| Formula | Space group | System | Functional | Remark | E_f [eV] |
|---|---|---|---|---|---|
| In5P3Sb2 | C2 | neutral In vacancy (site 3 of 3), 40-atom cell, from the pure elements | r²SCAN | doubtful | 3.85 |
| hexagonal Pt2LaSrP2 | P63/mmc | neutral interstitial oxygen, 36-atom cell, from the pure elements | GGA-PBEsol | - | -2.88 |
| ScHfZr6 | P-6m2 | neutral Zr vacancy (site 2 of 2), 24-atom cell, from the pure elements | GGA-PBEsol | - | 2.44 |
| monoclinic ordered InTe0.25Se0.375S0.375 | Pm | neutral indium vacancy (site 4 of 8), 32-atom cell, from the pure elements | rVV10 | - | 2.03 |